Calculated properties

Q: What does r2SCAN give for substitutional chlorine on the selenium site (Cl_Se) in zinc-blende ZnSe (q = +1) (remark: such values missed their lab check, which had only other elements)?
A: The initial-state E_B(defective) − E_B(pristine) for Zn 2p, averaged over 4 atoms 2.6 Å from the defect center is 0.58 eV and the initial-state E_B(defective) − E_B(pristine) for Se 3d, averaged over 11 atoms 4.0 Å from the defect center is 0.39 eV.